{"compound": "Y2Ni4AlSi3", "space_group": "P-4m2", "system": "+1.6% biaxial strain in the (001) plane", "method": "PBEsol", "strain energy per atom [meV atom⁻¹]": 4.037, "mean in-plane stress (negative in compression) [GPa]": 2.838}
{"compound": "monoclinic In2TaNbO8", "space_group": "P2", "system": "+2.4% biaxial strain in the (010) plane", "method": "PET-MAD-S 1.6 (machine-learned potential)", "strain energy per atom [meV atom⁻¹]": 12.44, "mean in-plane stress (negative in compression) [GPa]": 6.849}
{"compound": "trigonal SnGeSSe3", "space_group": "P3m1", "system": "+0.8% biaxial strain in the (0001) plane", "method": "r2SCAN+D3(BJ)", "strain energy per atom [meV atom⁻¹]": 1.376, "mean in-plane stress (negative in compression) [GPa]": 1.180}
{"compound": "orthorhombic WO3", "space_group": "Pbcn", "system": "+3.6% uniaxial strain along [001], other dimensions held", "method": "PET-OMat-S (machine-learned potential)", "remark": "doubtful", "strain energy per atom [meV atom⁻¹]": 12.44, "σ (uniaxial, tension positive) [GPa]": 6.513}